Q: What does LDA give for tetragonal (P42/nmc) HfO2 with Sr on 3.12% of the cation sites and compensating vacancies on 1.56% of the O sites (clamped to the polar phase's (111) plane at +1% biaxial strain, in its own lowest orientation, one quasi-random Hf31SrO63 cell) (remark: the same calculation in r2SCAN+rVV10 missed its lab check; the tetragonal cell is distorted, and is tetragonal only on average)?
A: The energy relative to the polar Pca21 film is 29.6 meV per formula unit.

Q: What does LDA give for Ba-doped antipolar orthorhombic Pbca HfO2 with 3.12% Ba on the cation sites and 1.56% charge-compensating O vacancies on the O sites (polar-phase (001) in-plane lattice, ε_∥ = -3%, this phase in its lowest-energy epitaxial orientation, single quasirandom Hf31BaO63 supercell) (remark: not checked against measurements)?
A: The energy relative to the polar Pca21 film is -91.2 meV per formula unit.

Task: estimate the r²SCAN+rVV10 result for non-polar orthorhombic (Pbcn) HfO2 with uncompensated vacancies on 1.56% of the O sites (clamped to the polar phase's (001) plane at -2% biaxial strain, in its own lowest orientation, Hf32O63 cell) (remark: not checked against measurements).
Answer: energy relative to the polar Pca21 film 46.2 meV per formula unit

Q: What does r²SCAN give for Ce-doped t-ZrO2 (P42/nmc, 6.25% Ce on cation sites) (polar-phase (111) in-plane lattice, ε_∥ = +2%, this phase in its lowest-energy epitaxial orientation, single quasirandom Zr30Ce2O64 supercell) (remark: the same calculation in r2SCAN+rVV10 missed its lab check; the tetragonal cell is distorted, and is tetragonal only on average)?
A: The energy relative to the polar Pca21 film is 9.9 meV per formula unit.

Task: estimate the HSE06 on r²SCAN+rVV10 geometries result for the polar Pca2₁ phase of Hf0.5Zr0.5O2 with 6.25 cat.% Sc and compensating vacancies on 1.56% of O sites (polar-phase (111) in-plane lattice, ε_∥ = -1%, this phase in its lowest-energy epitaxial orientation, single quasirandom Hf15Zr15Sc2O63 supercell) (remark: not checked against measurements).
Answer: energy relative to the polar Pca21 film -0.7 meV per formula unit

Q: What does r²SCAN+rVV10 give for Gd-doped, O-deficient tetragonal Hf0.5Zr0.5O2 (P42/nmc) with Gd on 6.25% of cation sites and compensating vacancies on 1.56% of O sites (polar-phase (111) in-plane lattice, ε_∥ = -3%, this phase in its lowest-energy epitaxial orientation, single quasirandom Hf15Zr15Gd2O63 supercell) (remark: this method missed its lab check; the tetragonal cell is distorted, and is tetragonal only on average)?
A: The energy relative to the polar Pca21 film is -37.6 meV per formula unit.

Task: estimate the r²SCAN result for Gd-doped antipolar orthorhombic Pbca ZrO2 with 6.25% Gd on the cation sites and 1.56% charge-compensating O vacancies on the O sites (polar-phase (111) in-plane lattice, ε_∥ = +2%, this phase in its lowest-energy epitaxial orientation, single quasirandom Zr30Gd2O63 supercell) (remark: not checked against measurements).
Answer: energy relative to the polar Pca21 film -1.0 meV per formula unit

Task: estimate the LDA result for monoclinic P21/c HfO2 doped with 6.25% Ce on the cation sites (polar-phase (111) in-plane lattice, ε_∥ = -1%, this phase in its lowest-energy epitaxial orientation, single quasirandom Hf30Ce2O64 supercell) (remark: not checked against measurements; the monoclinic phase is strongly distorted).
Answer: energy relative to the polar Pca21 film 43.7 meV per formula unit

Q: What does GGA-PBEsol give for the polar Pca2₁ phase of ZrO2 with 3.12 cat.% Ca and compensating vacancies on 1.56% of O sites (polar-phase (001) in-plane lattice, ε_∥ = +2%, this phase in its lowest-energy epitaxial orientation, single quasirandom Zr31CaO63 supercell) (remark: not checked against measurements)?
A: The energy relative to the polar Pca21 film is -13.4 meV per formula unit.

Q: What does r²SCAN+rVV10 give for polar orthorhombic (Pca21) ZrO2 with Mg on 3.12% of the cation sites and compensating vacancies on 1.56% of the O sites (clamped to the polar phase's (111) plane at -1% biaxial strain, in its own lowest orientation, one quasi-random Zr31MgO63 cell) (remark: not checked against measurements)?
A: The energy relative to the polar Pca21 film is 0.0 meV per formula unit.

Q: What does r²SCAN+rVV10 give for Mg-doped m-Hf0.5Zr0.5O2 (P21/c), 3.12 cat% Mg, with 1.56% compensating O vacancies (polar-phase (111) in-plane lattice, ε_∥ = +2%, this phase in its lowest-energy epitaxial orientation, single quasirandom Zr16Hf15MgO63 supercell) (remark: not checked against measurements)?
A: The energy relative to the polar Pca21 film is -11.3 meV per formula unit.

Q: What does GGA-PBEsol give for Ge-doped t-Hf0.5Zr0.5O2 (P42/nmc, 6.25% Ge on cation sites) (polar-phase (001) in-plane lattice, ε_∥ = -2%, this phase in its lowest-energy epitaxial orientation, single quasirandom Hf15Zr15Ge2O64 supercell) (remark: the same calculation in r2SCAN+rVV10 missed its lab check)?
A: The energy relative to the polar Pca21 film is 1.9 meV per formula unit.

Q: What does HSE06 on r²SCAN+rVV10 geometries give for Ca-doped antipolar orthorhombic Pbca HfO2 with 3.12% Ca on the cation sites and 1.56% charge-compensating O vacancies on the O sites (polar-phase (111) in-plane lattice, ε_∥ = -2%, this phase in its lowest-energy epitaxial orientation, single quasirandom Hf31CaO63 supercell) (remark: not checked against measurements)?
A: The energy relative to the polar Pca21 film is -20.6 meV per formula unit.

Task: estimate the GGA-PBEsol result for Y-doped, O-deficient tetragonal Hf0.5Zr0.5O2 (P42/nmc) with Y on 6.25% of cation sites and compensating vacancies on 1.56% of O sites (polar-phase (001) in-plane lattice, ε_∥ = -3%, this phase in its lowest-energy epitaxial orientation, single quasirandom Hf15Zr15Y2O63 supercell) (remark: the same calculation in r2SCAN+rVV10 missed its lab check).
Answer: energy relative to the polar Pca21 film -11.5 meV per formula unit

Q: What does r²SCAN+rVV10 give for Ga-doped antipolar orthorhombic Pbca Hf0.5Zr0.5O2 with 6.25% Ga on the cation sites and 1.56% charge-compensating O vacancies on the O sites (polar-phase (001) in-plane lattice, ε_∥ = -2%, this phase in its lowest-energy epitaxial orientation, single quasirandom Hf15Zr15Ga2O63 supercell) (remark: not checked against measurements)?
A: The energy relative to the polar Pca21 film is -31.2 meV per formula unit.

Task: estimate the r²SCAN+rVV10 result for the polar Pca2₁ phase of Hf0.5Zr0.5O2 with 6.25 cat.% Al and compensating vacancies on 1.56% of O sites (polar-phase (001) in-plane lattice, ε_∥ = -3%, this phase in its lowest-energy epitaxial orientation, single quasirandom Hf15Zr15Al2O63 supercell) (remark: not checked against measurements).
Answer: energy relative to the polar Pca21 film -56.7 meV per formula unit